Simulation summary

MACE-MPA-0 (machine-learned potential) predicts that Np2AsP (P4/mmm) has an average volume per atom of 20 Å^3/atom.
r²SCAN-L gives NaPrO2 (#141) an average volume per atom of 15 Å^3/atom.